HSE06 on r2SCAN geometries predicts that an In atom (bonded to 6 O at 2.13 to 2.42 Å) in In-Ga-Zn oxide (amorphous, 10:1:1 metal atomic ratio) (quenched structure 6, no defects) (remark: such values missed their lab check, which had only other elements; a learned potential made the glass) has an indium-115 quadrupolar coupling C_Q of -189 MHz. r2SCAN on r2SCAN+rVV10 geometries gives the reaction Si-N + H2S → Si-SH + H-N of one molecule with one Si-N bond in Si2N2O in the amorphous state (for one typical Si–N bond of length 1.69 Å, Si bound to 3 N and 1 O, departing N bound to 3 Si, Si–N–Si angles of 121° and 139° to this bond) (remark: the same calculation in r2SCAN+rVV10 missed its lab check on reaction energies; a learned potential made the glass; other bonds change too; the attacked bond doesn't fully break) a net reaction energy E_rxn (reference: molecule in vacuum and empty glass matrix, negative values favorable) of 2.37 eV. r2SCAN ΔSCF on r2SCAN+rVV10 geometries predicts that a C atom (bonded to 3 H and C; one of 2 alike) of intact adsorbed iPrOH on bare (110)-oriented molybdenum surface (surface concentration Γ = 0.89 nm⁻²) (remark: not checked against measurements) has an initial-state part of the C 1s shift (relative to C bonded to 3 H and C in gaseous iPrOH, a mean over 2 such atoms, after adding the adsorbate-free surface's work function) of 1.50 eV. r2SCAN predicts that Al- and Cl-doped o-Hf0.5Zr0.5O2 (Pca2₁), Al on 6.25% of cation sites and Cl on 3.12% of anion sites (fully relaxed Hf15Zr15Al2O62Cl2 supercell, one special quasi-random structure) (remark: not checked against measurements) has a unit-cell dimension a of 5.334 angstrom, a b-axis lattice constant of 5.052 angstrom and a lattice constant c of 5.095 angstrom. r2SCAN ΔSCF on r2SCAN+rVV10 geometries gives a Cl atom (in Cl3Si; bonded to Si; one of 3 alike) of the adsorbed product of the step SiCl3* → SiCl2* + Cl* (earlier: Si2Cl6 dissociates at its bond to SiCl3; SiCl3 = trichlorosilyl) on pristine p(2×2)-reconstructed Si(100) with buckled dimers (surface concentration Γ = 0.85 nm⁻²) (remark: not checked against measurements; the product may have lower forms) a Cl 2p3/2 binding energy shift relative to Cl bonded to Si in gas-phase Si2Cl6 of -1.76 eV, an initial-state term of ΔEB(Cl 2p3/2) relative to Cl attached to Si in Si2Cl6 gas of -0.06 eV and a final-state component ΔE_final of the Cl 2p3/2 shift from Cl bonded to Si in Si2Cl6 gas of -1.70 eV. PBEsol (partly with r2SCAN force constants) + T-matrix and Boltzmann transport gives a boron substitutional on oxygen in ZnO (B shifted off its lattice site (interstitial-like, adjacent vacancy), net defect charge +3, no phonon scattering by carriers, direction-averaged) (remark: the same calculation in r2SCAN missed its lab check on dopants that give free carriers; the defect's scattering is probably a little low; from a small supercell, whose images affect the defect strongly; the force constants are rough) a critical defect concentration for a 10% drop in κL at room temperature of 3.6e+18 per cm³ and a critical defect concentration for a 50% drop in κL at room temperature of 5.5e+19 per cm³. HSE06 ΔSCF on r2SCAN+rVV10 geometries predicts that an N atom (in C12H29N3Ta; bonded to 2 C and Ta) of the adsorbed product of the step O-H* + Ta(NtBu)(NEt2)3 → O-Ta(NtBu)(NEt2)2* + HNEt2 on amorphous InGaZnO4 surface at a coverage of 6.9 OH per nm² (surface concentration Γ = 0.86 nm⁻²) (remark: not checked against measurements; one small patch, and a learned potential made the glass; the surface is metastable, as it has a lower form; the product may have lower forms) has a ΔEB(N 1s) w.r.t. N bonded to 2 C and Ta in gas-phase Ta(NtBu)(NEt2)3 of -0.57 eV. HSE06 (partly with r2SCAN force constants) + T-matrix predicts that an oxygen substitutional on carbon in 4H-SiC (4H polytype, off-center O on the hexagonal C site, neutral charge state) (remark: not checked against measurements; from a small supercell, whose images affect the defect strongly) has a lowest phonon resonance frequency (sharp or broad resonance) in the scattering phase shifts of 4.2 THz. r2SCAN predicts that hexagonal InN (P63mc) with Si substituting for 6.25% of the In atoms (2.0×10²¹ cm⁻³) (periodically doped with neutral impurities, r2SCAN cell parameters from before doping, excluding SOC) (remark: the same calculation in HSE06 missed its lab check) has an optical band gap widening of the undoped host with the same number of electrons in the rigid-band model of 2.332 eV, a Drude effective mass of the dopant-free host with as many conduction electrons, modelled with rigid bands of 0.576 m₀ and an unscreened ħω_p (undoped host, rigid bands, same electron concentration) of 2.19 eV. RPBE on r2SCAN geometries predicts that Fe solute in trigonal V2N in P-31m (rich limits from the elemental reference phases or the onset of spontaneous vacancy formation, neglecting secondary compound phases) (remark: not checked against measurements) has a Q_int (equilibrium, V-rich, from the most stable site) of 3.39 eV and a Q_int (equilibrium, N-rich, from the most stable site) of 4.66 eV. r2SCAN molecular dynamics gives the recoil ejection of Cl from the surface of initially bare Ge(100), with buckled dimers (p(2×2)), then modified (added HCl: 6.3 per nm²) (kick along the outward normal to the Cl atom, which has 1 Cl-Ge bond to the surface and is outermost, 1.28 nm² cell at 0 K, one trajectory after a recoil of 4.796 eV) a Cl height change z(10.31 fs) − z(0) of 0.51 angstrom, a Cl height change z(22.77 fs) − z(0) of 1.04 angstrom, a Cl height change z(38.17 fs) − z(0) of 1.56 angstrom, a Cl height change z(55.77 fs) − z(0) of 2.04 angstrom, a Cl height change z(77.77 fs) − z(0) of 2.52 angstrom and a Cl height change z(106.37 fs) − z(0) of 3.03 angstrom. optB86b-vdW on r2SCAN geometries predicts that rhodium diffusion by exchange with a vacancy in hexagonal NbSi2 in P6222 (Si-site substitutional–vacancy pair, vacancy also on the Si site) (remark: not checked against measurements; activation energies built on it missed their lab check) has an activation energy for migration in the [001] direction of 1.01 eV, an upper limit on the migration energy for diffusion in all three dimensions of 1.29 eV and a highest transition-state energy among the impurity hops, referenced to the ground-state impurity–vacancy complex of 1.01 eV. G0W0@ωB97X-D3(BJ)//ωB97X-D3(BJ) predicts that gaseous ReOF (name: fluorooxorhenium) (remark: not checked against measurements) has a vertical ionization energy from occupied level 1 (counted from the HOMO, degenerate levels as one) of 8.6 eV, a vertical ionization energy from occupied level 2 (counted from the HOMO, degenerate levels as one) of 9.6 eV, a vertical ionization energy from occupied level 3 (counted from the HOMO, degenerate levels as one) of 10.6 eV, a vertical ionization energy from occupied level 4 (counted from the HOMO, degenerate levels as one) of 13.8 eV, a vertical ionization energy from occupied level 5 (counted from the HOMO, degenerate levels as one) of 14.1 eV and a vertical ionization energy from occupied level 6 (counted from the HOMO, degenerate levels as one) of 14.1 eV. ωB97M-V/SMD//B3LYP-D4 gives OH⁻ attack on a SiF3-OSi(OH)3 cluster representing SiO2 with Si–O bond rupture in aqueous medium (explicit solvation by 2 further H2O, 1 mol dm⁻³ etchant, by an associative mechanism) (remark: this method missed its lab check) an electronic energy of the exit-channel complex relative to the separated-reactant asymptote of -174.6 kJ/mol. r2SCAN-D4//ωB97X-D3(BJ) gives the gas-phase conversion of In(CH3)F2 to InF3 via protonolysis by HF with release of CH4 (remark: the same calculation in ωB97M-V missed its lab check on activation energies) an enthalpy of activation at 298 K (singlet pathway, from separated reactants) of 38.1 kJ/mol. ωB97X-D3(BJ) gives the product complex of the gas-phase ligand exchange ReF6 + Zn(C2H5)2 → Re(C2H5)F5 + Zn(C2H5)F (doublet) a ΔS with respect to the free reactants at 298 K and 1 bar of -184.8 J/(mol K), a d(F–Zn) of the shorter extra bond linking the two reactants of 2.06 angstrom, a Mayer BO (F-Zn, shorter additional reactant–reactant bond) of 0.29, a F···Zn separation in the longer of the additional bonds joining the reactants of 2.21 angstrom, a bond order (Mayer) of the longer extra fluorine–zinc bond joining the two reactants of 0.19 and a Hirshfeld group charge Q of the atoms originating from the first reactant of -0.39 e.